DFT results

Pd3SeS5 [P21] | r2SCAN+rVV10 | density: 5.26 g/cm³ | energy above competing phases: 9 meV/atom | cohesive energy: 3.82 eV/atom
Nb2MoB2 [P4/mbm] | PBE | density: 8.20 g/cm³ | energy above competing phases: -30 meV/atom | cohesive energy: 7.23 eV/atom | states at Fermi level: 0.28 per eV per atom